Calculated properties

When the reaction Si(CH3)3(N(C(CH3)(NCH3))(CH3))* → Si(CH3)2(N(C(CH3)(NCH3))(CH3))* + CH3* on Ru(0001) is calculated with optB88-vdW//rev-vdW-DF2 (remark: the same calculation in rev-vdW-DF2 missed its lab check), the forward barrier E_a,fwd, referenced to the adsorbed reactant is 0.68 eV and the energy of the activated complex relative to the reactant in the gas phase is -1.37 eV.

When the loss of one N atom from adsorbed MoN(CO)2 to the Mo(110) surface, leaving Mo(CO)2* and N* is calculated with optB88-vdW//rev-vdW-DF2 (remark: the same calculation in rev-vdW-DF2 missed its lab check), the forward barrier E_a,fwd, referenced to the adsorbed reactant is 0.74 eV.

We ran RPBE//rev-vdW-DF2 on the reaction (Cp)* → cyclo[CCHCHCHCH]* + H* on Rh(111) precovered with 9.9 O per nm² (1.01 nm² cell) (remark: the layer rearranges into a higher form than its reference, and a lower one may exist; the search may have missed a lower arrangement of the layer) and found that its forward barrier E_a,fwd, referenced to the adsorbed reactant is 1.37 eV, its activation energy of the reverse reaction from the separately adsorbed products is 0.25 eV and its E_TS(covered) − E_TS(clean), both relative to the gas phase is 1.93 eV.